Relaxed structures from a DFT study of B on Mg's site next to Na on Mg's site in MgO (Fm-3m)

They can include metastable forms, forms that only their symmetry keeps from distorting, and reference structures, such as a clean host or a free molecule. Many lattices were held, and may come from another functional. Learned potentials proposed many of the starting structures, and made any amorphous part.

A supercell with the defect (1 B, 78 Mg, 1 Na and 80 O atoms, charge +1, net moment 1 μB), relaxed in HSE06:
160
Lattice="4.2038 8.4076 -8.4076 8.4076 8.4076 4.2038 8.4076 -8.4076 4.2038" pbc="T T T"
O 8.403 4.207 -6.289
Mg 4.2 6.303 -6.299
O 6.308 6.298 -6.3
Mg 6.289 8.402 -6.295
Mg 8.388 10.528 -6.309
O 10.78 4.254 -4.301
O 12.606 1.948 -4.202
Mg 10.576 2.047 -4.21
O 8.446 2.14 -4.214
Mg 4.198 4.208 -4.202
O 6.289 4.203 -4.202
Mg 8.314 4.201 -4.21
O 4.204 6.297 -4.203
Mg 6.286 6.315 -4.199
O 8.412 6.289 -4.215
Mg 10.405 6.42 -4.187
O 6.309 8.401 -4.197
Mg 8.382 8.436 -4.206
O 10.532 8.416 -4.213
O 8.41 10.507 -4.208
Mg 10.497 10.532 -4.209
O 12.594 10.549 -4.202
O 10.504 12.612 -4.205
Mg 12.606 12.621 -4.204
O 12.611 14.698 -4.197
Mg 12.602 16.76 -4.191
O 8.459 4.209 -2.152
Mg 6.303 0.015 -2.108
O 8.408 0.011 -2.107
Mg 10.52 0.001 -2.107
O 12.607 -0.023 -2.087
O 2.071 2.118 -2.102
Mg 4.19 2.11 -2.098
O 6.31 2.116 -2.103
Mg 8.431 2.114 -2.119
O 10.519 2.125 -2.128
Mg 12.618 2.141 -2.146
O 14.71 2.085 -2.09
O 4.207 4.208 -2.093
Mg 6.315 4.211 -2.107
Mg 10.588 4.205 -2.063
Mg 14.68 4.199 -2.054
Mg 12.631 6.234 -2.055
O 6.328 6.301 -2.116
Mg 8.411 6.304 -2.094
O 10.519 6.3 -2.128
Mg 6.303 8.401 -2.097
O 8.42 8.409 -2.106
Mg 10.519 8.413 -2.091
O 12.605 8.369 -2.145
Mg 14.704 8.378 -2.12
Mg 8.405 10.501 -2.115
O 10.506 10.509 -2.099
Mg 12.608 10.521 -2.092
O 14.704 10.519 -2.088
Mg 16.8 10.487 -2.102
Mg 10.512 12.61 -2.116
O 12.599 12.613 -2.091
Mg 14.693 12.612 -2.105
O 12.63 4.197 -1.985
O 14.694 6.285 -2.005
Mg 6.294 -2.086 -0.02
O 8.387 -2.122 -0.011
Mg 10.52 -2.097 -0.023
O 2.116 -0.034 0.002
Mg 4.192 -0.006 -0.001
O 6.301 0.017 -0.001
Mg 8.416 0.028 -0.029
O 10.496 0.007 -0.007
Mg 12.604 0.003 -0.003
Mg 2.014 2.011 0.013
Mg 6.331 2.114 -0.008
O 8.419 2.106 -0.01
Mg 10.526 2.102 0
O 12.61 2.085 0.019
Mg 14.698 2.096 0.004
O 4.164 2.153 -0.003
O 6.355 4.196 -0.012
Mg 8.432 4.206 -0.006
O 10.508 4.207 0.011
Mg 12.619 4.189 0.036
O 14.725 4.188 0.033
Mg 16.809 4.21 -0.007
Mg 4.332 4.264 0.013
Mg 6.339 6.323 0
O 8.424 6.303 -0.011
Mg 10.514 6.306 0.01
O 12.598 6.319 0.032
Mg 14.712 6.307 0.018
O 16.815 6.306 0.005
Mg 18.906 6.299 -0.005
Mg 8.412 8.409 0.005
O 10.51 8.411 -0.002
Mg 12.613 8.403 0.002
O 14.711 8.426 0.006
Mg 16.814 8.403 -0.007
O 18.9 8.383 -0.005
Mg 10.497 10.508 0.009
O 12.597 10.51 0.002
Mg 14.701 10.502 -0.001
Mg 6.189 -4.233 1.988
O 10.478 -2.128 2
Mg 8.44 -2.003 2.001
Mg 10.553 -4.196 2.098
Mg 4.184 -2.089 2.088
O 6.308 -2.111 2.097
Mg 12.602 -2.094 2.118
O 4.206 0.003 2.1
Mg 6.294 0.025 2.088
O 8.401 0.001 2.122
Mg 10.523 -0.001 2.118
O 12.607 -0.008 2.109
O 6.304 2.108 2.09
Mg 8.417 2.127 2.091
O 10.506 2.112 2.098
Mg 12.61 2.09 2.108
O 14.72 2.094 2.111
O 4.206 4.206 2.095
Mg 6.32 4.213 2.109
O 8.412 4.207 2.101
Mg 10.507 4.205 2.1
O 12.615 4.202 2.115
Mg 14.707 4.197 2.089
O 16.816 4.2 2.081
O 6.318 6.298 2.107
Mg 8.41 6.298 2.101
O 10.51 6.302 2.108
Mg 12.607 6.311 2.104
O 14.712 6.313 2.108
Mg 16.814 6.319 2.079
O 18.909 6.298 2.105
O 8.408 8.382 2.09
Mg 10.506 8.395 2.1
O 12.606 8.424 2.115
O 8.332 -4.144 2.446
B 7.821 -3.681 3.67
O 8.246 -2.443 4.121
Mg 16.812 4.202 4.082
O 10.645 -4.389 4.214
Na 10.498 -2.124 4.206
O 12.73 -2.104 4.2
Mg 12.593 -0.024 4.206
O 14.732 0.011 4.204
Mg 8.429 0.129 4.204
O 10.476 0.096 4.2
Mg 10.518 2.122 4.206
O 12.622 2.114 4.212
Mg 14.714 2.078 4.198
O 16.81 2.143 4.244
O 10.51 4.207 4.211
Mg 12.588 4.2 4.18
O 14.738 4.206 4.203
O 18.872 4.194 4.225
Mg 10.506 6.298 4.204
O 12.618 6.297 4.207
Mg 12.59 -2.106 6.292
O 12.605 -0.001 6.303
Mg 14.708 -0.024 6.3
O 14.716 2.12 6.308
Mg 16.806 2.047 6.376
